Calculated properties

We ran HSE06+D3(BJ) on BTe [R-3m] (remark: doubtful: it includes the strain energy of another functional's geometry) and found that its E_form is 0.14 eV per atom.
We ran RPA@PBEsol on AlCoRuNi [Pmmm] (remark: doubtful: it includes the strain energy of another functional's geometry) and found that its E_form is -0.21 eV per atom.